Computed values

TiV5Co5Ir [No. 8] by DFT-HSE06 (remark: doubtful: it includes the strain energy of another functional's geometry) => E_mix (ref. Ti6Co5Ir and V6Co5Ir, both Immm) -7.000 meV/atom